Calculated properties

With r2SCAN, we obtain for TaO₂ (tantalum dioxide) (space group P2₁/c) a formation energy of -2.82 eV per atom.
Calculations on Mn₃Al₂Si₄ (space group C222) (NSP calculation) with r2SCAN yield a formation energy of -0.17 eV per atom.
With r2SCAN+U, we obtain for Cs3Ni2AsO2(AsO4)2 (space group P1) a formation energy of -1.65 eV per atom.
Calculations on cavoite (CaV₃O₇) with r2SCAN+U yield a formation energy of -2.72 eV per atom.
Calculations on GdRhH₃ (space group Pm-3m) with r2SCAN yield a formation energy of -0.61 eV per atom.
Calculations on Cs₂CrTe₂ (space group P4₂/mcm) with r2SCAN yield a formation energy of -0.89 eV per atom.
Calculations on LuScCo₄Al₂ (space group P4/mmm) with r2SCAN yield a formation energy of -0.35 eV per atom.
With r2SCAN+rVV10, we obtain for CsTaS3 (space group Cmc21) a formation energy of -1.37 eV per atom.
With r2SCAN, we obtain for AgRhP₂S₆ (space group P-31c) a formation energy of -0.35 eV per atom.
With PBE, we obtain for Ni₂Ga₂Sn (space group P-3m1) a formation energy of -0.25 eV per atom.
Calculations on PbCO₃ (lead carbonate) (space group P2₁/m) with r2SCAN+rVV10 yield a formation energy of -1.50 eV per atom. Measurements on PbCO3 (cerussite, Pnma) find a formation enthalpy of -167.2 kcal/mol.
With PBE, we obtain for Li5AlSi2 (space group Pmmn) a formation energy of -0.26 eV per atom.